tetragonal K2TaAlO6 (P4/mmm), P4/mmm order with 67% unlike pairs; PBEsol+SOC; volume: 12 Å³ per atom